DFT (r2SCAN) run on NaTa11B4Bi2 (Pmmm) finished: area-weighted mean surface energy from the Wulff construction = 0.72 J/m2, largest {hkl} Wulff area fraction = 76 %, flatness of the Wulff polyhedron = 5.77, crystal elongation from the Wulff construction = 1.09, degree of sphericity of the equilibrium crystal habit = 0.56, formation energy of a 5 nm nanoparticle = -0.230 eV per atom
DFT (r2SCAN) run on Co2Pt3Cd (P4/mmm, No. 123) (remark: the magnetic order is undecided) finished: magnetic moment = 0.0 Bohr magnetons per atom
DFT (r2SCAN) run on VSb4S8 (I-4m2, No. 119) finished: ΔHf = -0.4 eV per atom
r2SCAN+rVV10 run on PbAlVO5 (P31, No. 144) finished: ΔHf = -2.5 eV per atom
DFT (r2SCAN) run on Hf5Ir2Cu3AlSn4 (Cmc21, No. 36) finished: magnetic moment = 0.0 Bohr magnetons per atom
DFT (r2SCAN) run on HfNi (Pnma), (210) surface, no spin finished: E_surf = 2.0 J/m2
DFT (r2SCAN) run on PdAl3F12 (P-1, No. 2) (remark: the magnetic order is undecided) finished: maximum local moment m_max = 0.65 μB, saturation magnetization = 0.07 T, magnetic energy difference ΔE = E_other − EFM (lowest-energy other order) = 0.0 meV per magnetic atom
DFT (r2SCAN) run on Cr2AlC MAX phase (P63/mmc), (10-12) surface finished: E_surf = 2.1 J/m2